Calculated properties

Task: estimate the r2SCAN+SOC result for the (110) surface of Ti3AuAl2 (space group P4/mmm) (4.0 Å film).
Answer: surface energy γ 1.79 J m⁻²